Within r2SCAN, ScMg2Ru in Immm is found to have a spectral reflectance R(λ) at 450 nm of 57 %, a spectral reflectance R(λ) at 550 nm of 55 %, a spectral reflectance R(λ) at 633 nm of 56 % and a spectral reflectance R(λ) at 650 nm of 56 %.
Rh7B3 in P63mc, no. 186 was studied in r2SCAN, where its spectral reflectance R(λ) at 450 nm equals 56 %, its spectral reflectance R(λ) at 550 nm equals 63 %, its spectral reflectance R(λ) at 633 nm equals 67 % and its spectral reflectance R(λ) at 650 nm equals 68 %.
Within r2SCAN, CuPd2S4 in Cmmm, no. 65 is found to have a spectral reflectance R(λ) at 450 nm of 52 %, a spectral reflectance R(λ) at 550 nm of 59 %, a spectral reflectance R(λ) at 633 nm of 60 % and a spectral reflectance R(λ) at 650 nm of 59 %.
Within r2SCAN, TaPd3Au in C2/m, no. 12 is found to have a spectral reflectance R(λ) at 450 nm of 54 %, a spectral reflectance R(λ) at 550 nm of 56 %, a spectral reflectance R(λ) at 633 nm of 57 % and a spectral reflectance R(λ) at 650 nm of 56 %.
UCo4B in P6/mmm, no. 191 was studied in r2SCAN, where its spectral reflectance R(λ) at 450 nm equals 59 %, its spectral reflectance R(λ) at 550 nm equals 59 %, its spectral reflectance R(λ) at 633 nm equals 61 % and its spectral reflectance R(λ) at 650 nm equals 60 %.
Within r2SCAN, ScGa in Cmmm is found to have a spectral reflectance R(λ) at 450 nm of 54 %, a spectral reflectance R(λ) at 550 nm of 51 %, a spectral reflectance R(λ) at 633 nm of 48 % and a spectral reflectance R(λ) at 650 nm of 48 %.
BaSr2As6 in Cmmm was studied in r2SCAN+rVV10, where its spectral reflectance R(λ) at 450 nm equals 37 %, its spectral reflectance R(λ) at 550 nm equals 36 %, its spectral reflectance R(λ) at 633 nm equals 37 % and its spectral reflectance R(λ) at 650 nm equals 37 %.
Within r2SCAN, La5Ru2Sn in I4/mcm, no. 140 is found to have a spectral reflectance R(λ) at 450 nm of 56 %, a spectral reflectance R(λ) at 550 nm of 58 %, a spectral reflectance R(λ) at 633 nm of 58 % and a spectral reflectance R(λ) at 650 nm of 58 %.
Within r2SCAN, ErNiAl in P-62m, no. 189 is found to have a spectral reflectance R(λ) at 450 nm of 53 %, a spectral reflectance R(λ) at 550 nm of 55 %, a spectral reflectance R(λ) at 633 nm of 50 % and a spectral reflectance R(λ) at 650 nm of 49 %.
Within r2SCAN, Gd2InGe2 in P4/mbm, no. 127 is found to have a spectral reflectance R(λ) at 450 nm of 51 %, a spectral reflectance R(λ) at 550 nm of 51 %, a spectral reflectance R(λ) at 633 nm of 49 % and a spectral reflectance R(λ) at 650 nm of 49 %.
Sr2CaMg6 in P6/mmm was studied in r2SCAN, where its spectral reflectance R(λ) at 450 nm equals 64 %, its spectral reflectance R(λ) at 550 nm equals 67 %, its spectral reflectance R(λ) at 633 nm equals 70 % and its spectral reflectance R(λ) at 650 nm equals 71 %.
Sc5Mg4Cu in P4/mmm, no. 123 was studied in r2SCAN, where its spectral reflectance R(λ) at 450 nm equals 53 %, its spectral reflectance R(λ) at 550 nm equals 53 %, its spectral reflectance R(λ) at 633 nm equals 53 % and its spectral reflectance R(λ) at 650 nm equals 54 %.
Mg2Pt3Si5 in Cmc21, no. 36 was studied in r2SCAN, where its spectral reflectance R(λ) at 450 nm equals 47 %, its spectral reflectance R(λ) at 550 nm equals 48 %, its spectral reflectance R(λ) at 633 nm equals 49 % and its spectral reflectance R(λ) at 650 nm equals 50 %.
SrMg3In in P21/m, no. 11 was studied in r2SCAN, where its spectral reflectance R(λ) at 450 nm equals 69 %, its spectral reflectance R(λ) at 550 nm equals 66 %, its spectral reflectance R(λ) at 633 nm equals 65 % and its spectral reflectance R(λ) at 650 nm equals 64 %.
L12 Ni3Si was studied in r2SCAN, where its spectral reflectance R(λ) at 450 nm equals 62 %, its spectral reflectance R(λ) at 550 nm equals 69 %, its spectral reflectance R(λ) at 633 nm equals 69 % and its spectral reflectance R(λ) at 650 nm equals 70 %.
Zr6Rh5Au in Immm, no. 71 was studied in r2SCAN, where its spectral reflectance R(λ) at 450 nm equals 35 %, its spectral reflectance R(λ) at 550 nm equals 40 %, its spectral reflectance R(λ) at 633 nm equals 58 % and its spectral reflectance R(λ) at 650 nm equals 61 %.
TaNi2Sb2 in Pnma, no. 62 was studied in r2SCAN+rVV10, where its spectral reflectance R(λ) at 450 nm equals 51 %, its spectral reflectance R(λ) at 550 nm equals 51 %, its spectral reflectance R(λ) at 633 nm equals 45 % and its spectral reflectance R(λ) at 650 nm equals 46 %.
Within r2SCAN, La2Sc3 in R-3m is found to have a spectral reflectance R(λ) at 450 nm of 66 %, a spectral reflectance R(λ) at 550 nm of 65 %, a spectral reflectance R(λ) at 633 nm of 65 % and a spectral reflectance R(λ) at 650 nm of 66 %.
Within r2SCAN, MgHfRhIr in F-43m, no. 216 is found to have a spectral reflectance R(λ) at 450 nm of 36 %, a spectral reflectance R(λ) at 550 nm of 48 %, a spectral reflectance R(λ) at 633 nm of 59 % and a spectral reflectance R(λ) at 650 nm of 62 %.
Y2AlSi2 in P4/mbm, no. 127 was studied in r2SCAN, where its spectral reflectance R(λ) at 450 nm equals 56 %, its spectral reflectance R(λ) at 550 nm equals 53 %, its spectral reflectance R(λ) at 633 nm equals 50 % and its spectral reflectance R(λ) at 650 nm equals 50 %.
TiCuZn2 in P4/mmm was studied in r2SCAN, where its spectral reflectance R(λ) at 450 nm equals 48 %, its spectral reflectance R(λ) at 550 nm equals 46 %, its spectral reflectance R(λ) at 633 nm equals 50 % and its spectral reflectance R(λ) at 650 nm equals 50 %.
Within r2SCAN, MnIr3 in I4/mmm is found to have a spectral reflectance R(λ) at 450 nm of 68 %, a spectral reflectance R(λ) at 550 nm of 66 %, a spectral reflectance R(λ) at 633 nm of 66 % and a spectral reflectance R(λ) at 650 nm of 66 %.
VRuIr2 in P4/mmm was studied in r2SCAN, where its spectral reflectance R(λ) at 450 nm equals 71 %, its spectral reflectance R(λ) at 550 nm equals 67 %, its spectral reflectance R(λ) at 633 nm equals 65 % and its spectral reflectance R(λ) at 650 nm equals 65 %.
Within r2SCAN+rVV10, Ag2AuSnTe4 in I-42m is found to have a spectral reflectance R(λ) at 450 nm of 28 %, a spectral reflectance R(λ) at 550 nm of 21 %, a spectral reflectance R(λ) at 633 nm of 25 % and a spectral reflectance R(λ) at 650 nm of 26 %.